a short-circuited Zr(0001)/wurtzite Al$_{0.67}$Sc$_{0.33}$N(0001)/Zr(0001) capacitor (8 cation layers thick, ordered alloy with zigzag minority-cation chains, hcp Zr strained to match the film, single domain) was studied in self-consistent HSE06 on r2SCAN+rVV10 geometries (remark: not checked against measurements; an interface reacted; a hybrid is unreliable in the metal), where its out-of-plane electric field E$_z$ inside the film (negative if antiparallel to P) equals 0.3 MV/cm. one Ru atom on free-standing graphene with a divacancy whose 4 rim atoms are replaced by N and O in turn (where it lands) was studied in r2SCAN+rVV10, where its net atomic charge of Ru from Bader analysis equals 0.96 e, its m$_{Hirshfeld}$(Ru) equals 1.08 μ_B, its total spin moment of the cell equals 2 μ_B, its minimum Ru–C distance equals 1.94 Å, its minimum Ru–O distance equals 1.98 Å and its minimum Ru–N distance equals 2.08 Å. Within HSE06, $\mathrm{Nb_{i}}$ in silicon (charge +2, spin 3/2, about Td symmetry, nucleus: Nb with 10 Si at 2.49 to 2.79 Å, part of the defect and with the most spin) (remark: transition-metal guests' couplings missed their lab check; sensitive to the k-mesh; much of the isotropic part may be the PAW potential's error; the PAW potential put a test molecule's isotropic part far off; the orbital term is left out, and may be large) is found to have an isotropic HFCC of niobium-93 of -74.4 MHz. the gas-phase reaction Rh(MeCp)(CO)2 + NH3 → Rh(NH2)(CO)2 + MeCpH was studied in r2SCAN-D4//PBE0-D3(BJ) (remark: not checked against measurements; the saddle lies below the separated products; the barrier from the reactants' complex may be much higher), where its enthalpy of activation at 298 K (one step, relative to separated reactants) equals 102.7 kJ/mol. Within ωB97M-V/SMD//B3LYP-D4, the first intermediate in the aqueous cleavage of the Ge-Ge bond of Ge(GeH3)(OH)2-GeH3 (a cluster model of germanium) by H3PO4 (3 further explicit waters, etchant at 1 mol/L, associative path; at this point: adduct) is found to have a WBI of the Ge–Ge bond to the leaving group of 0.86, a partial charge on the central Ge from IAO population analysis of 0.98 e and an IAO-derived partial atomic charge on the Ge being displaced of 0.17 e. the aqueous cleavage of the Si-Si bond of SiH2(SiH3)-SiH3 (a cluster model of silicon) by water (helped by ethylenediamine) (3 further explicit waters, etchant at 1 mol/L, associative path) was studied in LC-ωPBE-D3(BJ)/SMD//B3LYP-D4 (remark: this method missed its lab check; in ωB97M-V/SMD it lies below a neighboring minimum, so is no barrier from that side), where its ΔG‡ for H transfer via TS3 measured from the separated reactants at 25 °C equals 72.5 kJ/mol. Interstitial H in IrAl [Pm-3m] (most stable site, H next to 2 Ir and 4 Al, H taken from H2 gas) was studied in RPBE on rescaled r2SCAN geometries (remark: not checked against measurements; the real crystal is probably full of vacancies, unlike this ideal one), where its solution energy without ZPE correction equals 1.62 eV and its heat of solution with the ZPE correction calculated in r2SCAN equals 1.68 eV. An O atom (bonded to 2 In and 2 Zn at 1.93 to 2.26 Å) in non-crystalline In–Ga–Zn oxide with [In]:[Ga]:[Zn] = 1:3:6 (quenched structure 3, no defects) was studied in r2SCAN with semicore states (remark: such values missed their lab check; a learned potential made the glass), where its ¹⁷O quadrupole coupling constant (C_Q) equals -2.71 MHz. anti-CdI2-type disilver fluoride (r²SCAN geometry) was studied in HSE06 + Boltzmann transport with a constant mean free path (remark: not checked against measurements), where its orbital magnetoresistance with the field perpendicular to the current (three-axis average, field × mean free path = 100 T nm) equals 0.13 %, its orbital magnetoresistance with the field perpendicular to the current (three-axis average, field × mean free path = 1000 T nm) equals 11 %, its orbital Δρ/ρ (B ∥ I, three-axis average, Bℓ = 100 T nm) equals 0.028 % and its orbital Δρ/ρ (B ∥ I, three-axis average, Bℓ = 1000 T nm) equals 2.3 %. Within ωB97M-V//ωB97X-D3(BJ), the gas-phase dissociation CF2ClCF2Cl⁻ (much stretched) → CF2ClCF2⁻ (as loosely held pieces) + Cl (parent molecule: 1,2-dichlorotetrafluoroethane) (remark: not checked against measurements) is found to have an energy change on dissociation at 0 K of 1.86 eV. B-doped layered hexagonal Al$_{0.67}$Sc$_{0.33}$N (2.08% of cation sites, layers held flat) (zero pressure, one Al$_{31}$Sc$_{16}$BN$_{48}$ SQS) was studied in r2SCAN+rVV10, where its effective number of nearest neighbors of Al equals 4.4, its mean bond distance of Al to its bonded neighbours equals 1.966 Å, its effective number of nearest neighbors of Sc equals 4.8, its mean bond distance of Sc to its bonded neighbours equals 2.108 Å, its effective number of nearest neighbors of B equals 3.0 and its mean bond distance of B to its bonded neighbours equals 1.571 Å. an isolated neutral P–Cl atom pair (lowest electronic state found, head-on collision, vs. center-of-mass energy) was studied in scalar-relativistic LDA (remark: not checked against measurements), where its minimum approach distance at an energy of 1000 eV equals 0.4272 Å and its minimum approach distance at an energy of 3000 eV equals 0.2627 Å. an isolated pair of neutral Cd and Bi atoms (lowest electronic state found, spin-unrestricted) was studied in scalar-relativistic r2SCAN, where its 2M_S at R = 0.4 Å equals 1, its 2M_S at R = 0.45 Å equals 1, its 2M_S at R = 0.5 Å equals 1, its 2M_S at R = 0.7 Å equals 1, its 2M_S at R = 0.8 Å equals 1 and its 2M_S at R = 0.9 Å equals 1. Ni$_2$Ga$_3$ [P$\bar{3}$m1] ((10$\bar{1}$0) surface orientation, [$\bar{1}$2$\bar{1}$0] transport direction, no grain boundaries, purely diffuse surface scattering) was studied in r2SCAN + a Boltzmann size-effect model (remark: not checked against measurements; its bulk resistivity comes from a calculation that missed its lab check), where its film resistivity ρ at t = 5 nm, T = 295 K equals 18.3 μΩ cm, its film resistivity ρ at t = 10 nm, T = 295 K equals 12.6 μΩ cm and its film resistivity ρ at t = 20 nm, T = 295 K equals 9.34 μΩ cm. CH$_4$ on the Si-terminated (110) surface of Mo$_3$Si was studied in optB88-vdW//rev-vdW-DF2 (remark: the same calculation in rev-vdW-DF2 missed its lab check on binding energies), where its harmonic Gibbs free energy of adsorption at 10 Pa and 200 °C equals 0.61 eV, its harmonic Gibbs free energy of adsorption at 10 Pa and 300 °C equals 0.76 eV and its harmonic Gibbs free energy of adsorption at 10 Pa and 400 °C equals 0.90 eV. Within ωB97M-V//ωB97X-D3(BJ), gaseous CH3CCl2 (remark: not checked against measurements) is found to have an adiabatic electron affinity E$_{ea}$ of 1.27 eV. The reaction In(CF3COO)* + CF3COOH(g) → In(CF3COO)2* + H* (on O) at a top In atom (originally bonded to 5 O) on bare bixbyite In$_2$O$_3$(111) surface (1.78 nm^2 surface supercell) was studied in RPBE//r2SCAN+rVV10 (remark: not checked against measurements; a state may be metastable), where its energy change on ligand uptake equals -0.22 eV. Cl on O's site in amorphous Ga-Zn oxide (Ga:Zn = 1:1) (at an O site originally bonded to Ga at 1.84 Å, Ga at 1.89 Å, Zn at 1.91 Å, Fermi level at the conduction band minimum, against ½Cl2 and ½O2) was studied in HSE06 (remark: a learned potential made the glass; not checked against measurements; one site in one model), where its defect formation energy, q = +1 equals 2.55 eV. near-interface O vacancy in SiO$_2$/Si(110) (d = 2.6 Å into a-SiO$_2$ from interface 2, 2 Si nearest neighbors, E$_F$ − E$_V$(Si) = 0, O$_2$-molecule chemical potential) was studied in HSE06 (remark: one site in one model; not checked against measurements), where its formation energy (q = 0) equals 5.03 eV. Within r2SCAN ΔSCF on r2SCAN+rVV10 geometries, an N atom (in C2H6NSn; bonded to 2 C and Sn) of reacted Sn(NMe2)4 (split into C2H6NSn (on Si and Ti), 2 × C2H6N (on Ti) and C2H6N (on Si)) on bare C54-TiSi2(001) (coverage 0.64 per nm²) (remark: not checked against measurements; the thin slab distorts; the surface is metastable, as it has a lower form; other products may be lower) is found to have a N 1s binding energy shift with respect to N bound to 2 C and one Sn in gas-phase TDMASn after adding the work function of the adsorbate-free surface of -1.82 eV, an initial-state component of the N 1s chemical shift with respect to nitrogen bonded to 2 C and one Sn in gaseous tetrakis(dimethylamino)tin, after adding the work function of the surface before adsorption of 0.23 eV and a final-state (screening) part of the N 1s shift (relative to N bonded to 2 C and Sn in gaseous Sn(NMe2)4, after adding the adsorbate-free surface's work function) of -2.05 eV. TiPt$_8$ [I4/mmm] (single-crystalline, (100) top surface, in-plane current with I ⟂ [001], specularity parameter p = 0 at all surfaces) was studied in r2SCAN + a Boltzmann size-effect model (remark: not checked against measurements; its bulk resistivity comes from a calculation that missed its lab check), where its resistivity of a 5 nm wide square wire at 295 K equals 27.7 μΩ cm, its resistivity of a 10 nm wide square wire at 295 K equals 20.4 μΩ cm and its resistivity of a 20 nm wide square wire at 295 K equals 16.6 μΩ cm. An O atom (bonded to 1 In and 3 Zn; 3.21 Å from the defect) at interstitial H (charge -1; as H on metal; nearest metals Zn at 1.7 Å, Zn at 1.8 Å, Zn at 2.4 Å, Zn at 2.6 Å and Zn at 2.6 Å) in non-crystalline In–Ga–Zn oxide with [In]:[Ga]:[Zn] = 1:1:4 was studied in HSE06 on r2SCAN geometries (remark: such values missed their lab check; a learned potential made the glass; usually not the lowest form at this charge), where its ¹⁷O quadrupole coupling constant (C_Q) equals 2.68 MHz. Within G₀W₀@r2SCAN + r2SCAN relaxation energies, $\mathrm{Ru_{Si}}$ in sinoite (disilicon dinitride oxide) (remark: less sure for a partly filled d or f shell; a charge may not be stable; the host's gap may be too narrow; not converged with the cell's size; not checked against measurements) is found to have a double acceptor level (1−/2−) above E$_v$ of 5.75 eV. Within r2SCAN on r2SCAN+rVV10 geometries, the reaction Si-CH3 + H2O → Si-OH + CH4 of one molecule with one Si-CH3 bond in low-k organosilicate glass (SiCOH) with a 2:3 CH3:Si ratio (Si$_{27}$C$_{18}$O$_{45}$H$_{54}$ supercell) (for one 1.83 Å Si–C bond selected for low transition-state energy, attacked Si coordinated by 3 O and 1 C, leaving C by 3 H and 1 Si, at 111°, 111° and 111° to the breaking bond) (remark: the same calculation in r2SCAN+rVV10 missed its lab check on reaction energies; the glass is a bond-switching model) is found to have a ΔE$_{rxn}$ (vs. free molecule + empty glass, by-product removed to the gas phase, negative = favourable) of -1.23 eV. Within rev-vdW-DF2//r2SCAN+rVV10, the ligand transfer O* + PCl3 → O-PCl2* + Cl*, which hands Cl to a top Ga atom (originally bonded to 3 O) on bare β-Ga2O3(010) (1.37 nm² cell) (remark: not checked against measurements; the surface is metastable, as it has a lower form) is found to have an energy of adsorption before the reaction step (negative if bound) of -1.04 eV and a reaction energy ΔE$_r$ from the isolated reactants to the product of -3.03 eV. Within HISS + one-dimensional multiphonon theory with HSE06 coupling, $\mathrm{P_{O}}$ in IGZO [P2/m] (cation-ordered cell, O site with 2 Ga + 2 Zn neighbours and average bond length 2.03 Å, M = 1 μB at charge +2, M = 0 μB at charge +1) (remark: one charge is never the lowest (negative U); other routes probably dominate; such values missed their lab check badly, and real capture can be far faster) is found to have a σ$_n$ (direct multiphonon, 300 K, q = +2) of 3.2e-18 cm². Au on Ni's site in B2 NiAl [Pm-3m] was studied in RPBE (remark: not checked against measurements), where its elastic dipole P, with P$_{ij}$ = P δ$_{ij}$ (positive for expansion of the host) equals 8.4 eV. Within harmonic transition-state theory on RPBE//rev-vdW-DF2, the reaction Ru(Me-amd)(CO)* → Ru(Me-amd)* + CO* on Al-terminated RuAl(100) (Me-amd: N,N'-dimethylacetamidinate) is found to have a log10 of the forward rate constant in s⁻¹ at 200 °C of -7.8, a log10 of the forward rate constant in s⁻¹ at 300 °C of -3.9, a log10 of the forward rate constant in s⁻¹ at 400 °C of -1.1 and a 300 °C reverse rate constant per site at unit coverages, log10(k/s⁻¹) of 11.7. gaseous Al(tBu)2⁺ (singlet, cation of: bis(tert-butyl)aluminium) was studied in ωB97X-D3(BJ), where its distance from central Al to ligand C equals 1.937 Å and its C–Al–C valence angle equals 179 °. Within r2SCAN, an O atom (neighbours Ga at 1.86 Å (which has 4 O), Zn at 1.94 Å (4 O), Zn at 1.94 Å (4 O), In at 2.40 Å (4 O); 3.21 Å from the defect) at an O vacancy holding one H (charge 0; as H on metal; the missing O was bonded to 2 In and 1 Ga; nearest metals In at 1.7 Å, In at 2.0 Å, Ga at 2.2 Å, Zn at 3.4 Å and Zn at 3.5 Å) in amorphous In-Ga-Zn oxide (In:Ga:Zn = 1:3:2) (remark: a learned potential made the glass; this form is never the stable one in HSE06) is found to have a s-orbital spin population in the atom's PAW sphere of 0.007 electrons and an atomic p spin population (PAW sphere) of 0.054 electrons. gaseous Cu(dmap)2⁺ (cation of: bis(1-dimethylamino-2-propoxo)copper) was studied in ωB97M-V//ωB97X-D3(BJ), where its ground-state 2S + 1 value equals 1. the aqueous conversion of [TiOCl2(OH)2(H2O)]²⁻ (octahedral, singlet) to [TiOCl2(OH)2]²⁻ (trigonal bipyramidal, singlet) (balanced with H2O(l)) was studied in ωB97M-V/SMD//B3LYP-D4 with 12 explicit outer waters and a learned potential's vibrations (remark: not checked against measurements; unsure by about 10 kJ/mol; a species often fell apart among outer waters), where its standard Gibbs energy change (ΔG°, 25 °C) equals 8.0 kJ/mol.